Simulation summary

Crystal, Space group, Case, Functional, (0001) out-of-plane strain [%]
1T-tantalum(IV) selenide, -, biaxially strained by -1.5% in the (0001) plane, PBE+D3(BJ), 0.873
Zr₂SeTe₃, #156, biaxially strained by -0.5% in the (0001) plane, rev-vdW-DF2, 0.303
GeCSi₆, #146, biaxially strained by -3% in the (0001) plane, DFT (r2SCAN), 2.547
Mo2S3Se, P3m1, -1.5% biaxial strain in the (0001) plane, PBE+D3(BJ), 0.545
Ga₂BAs₃, #156, biaxially strained by +1% in the (0001) plane, DFT-PBE, -0.405
4H-germanium carbide, -, biaxially strained by -2% in the (0001) plane, DFT (r2SCAN), 0.429
Mg₂Zn₃O₅, #160, biaxially strained by +0.8% in the (0001) plane, DFT-PBEsol, -0.615
Zn2SnSiO6, R3, -1.2% biaxial strain in the (0001) plane, DFT (r2SCAN), 0.842
CdHgZr₂S₆, #155, biaxially strained by +0.8% in the (0001) plane, DFT-PBEsol, -1.076
HfZr, #187, biaxially strained by +1.5% in the (0001) plane, DFT-PBEsol, -1.149
Ge₂SbGaTe₅, #156, biaxially strained by +1.5% in the (0001) plane, rev-vdW-DF2, -1.878
W₅Ge₃, #193, biaxially strained by +0.75% in the (0001) plane, DFT-PBEsol, -0.549
phenacite-type trigermanium tetranitride, -, biaxially strained by -1% in the (0001) plane, DFT-PBE, 0.462
Au₅Ag₂, #166, biaxially strained by -0.75% in the (0001) plane, DFT-PBE, 0.797
PrRu3B2, P6/mmm, -1% biaxial strain in the (0001) plane, DFT-PBEsol, 0.752
Zn₃SSeTe, #156, biaxially strained by +1.5% in the (0001) plane, DFT-PBE, -0.867